Crystal  System  Method  d(Ga-N) of the new bond, product [Å]  d(C-In) of the new bond, product [Å]
bare GaN(10-10) surface  reaction Ga(CH3)3(g) → Ga(CH3)2* + CH3* (dissociative adsorption; Ga(CH3)2 goes to the N atom and CH3 to the In atom) at two bonded surface atoms (bare In and bare N), 1.32 nm² cell  r2SCAN+rVV10  1.90  2.16